crystal	space group	case	functional	remark	result
Ru2Co2Cu4Al7Cd	I4mm, tetragonal	close pair	r2SCAN	-	electronic DOS in a window of about ±0.4 eV centered on the Fermi energy 0.300 states/eV per atom
MgTiF6	R-3, rhombohedral	Bi on the Mg site (Bi_Mg), 1 in 4	r2SCAN+D3(BJ)-ATM	-	total magnetic moment per cell 1 μB; largest local magnetic moment (spin contribution) 0.269 μB
TiPd	-	thin film exposing the (010) face, about 11 Å thick (on the ordered crystal's own axes), with Ni for the outermost Pd	HISS	-	calculated band gap 0.00 eV
Au9Cu2Ag	Cmmm, orthorhombic	-	PBEsol	-	volume per atom 16.1 Å3/atom
AuAgSn2	P21/m, monoclinic	-	r2SCAN	doubtful: it relaxed to a cell whose proportions differ from the given one's by over 8%	lowest optical phonon frequency at Γ (imaginary shown as negative) 24.94 cm⁻¹
MnCo3Se4	P-43m, cubic	neutral Mn vacancy defect (v_Mn), 32-atom cell	r2SCAN	-	electronic DOS in a window of about ±0.4 eV centered on the Fermi energy 0.588 states/eV per atom; spin polarization near the Fermi level 15.20 %; total magnetic moment per cell 46.72 μB; largest local magnetic moment (spin contribution) 4.160 μB
(10-10) Ru5Rh surface	R32, rhombohedral	5.4 Å film	HSE06	doubtful: it includes the strain energy of another functional's geometry	surface formation energy 3.58 J m⁻²
HfTiSSe3	-	two-dimensional (2D) nanosheet	r2SCAN	-	electron affinity χ 5.48 eV
Ba5Ta4O15	P-3m1	Nb substituting for Ba (site 1 of 3), 1 in 5	DD-RSH-CAM	-	calculated HOMO-LUMO gap 2.506 eV; total magnetic moment per cell 1 μB; largest local magnetic moment (spin contribution) 0.726 μB
Ba3Sc2Bi4	C2/m, monoclinic	-	PBEsol	doubtful: the gap is so narrow that the bands may be inverted	mh* (harmonic average over directions) 0.411 mₑ
Mg3N2	Ia-3	Co substituting for Mg, 1 in 24	MS-PBEl	doubtful: it includes the strain energy of another functional's geometry	substitutional energy 2.10 eV
CdHg2Zn2Te5	I-4m2, tetragonal	-	PET-OMAD-S (machine-learned potential)	-	volume per atom 31.8 Å3/atom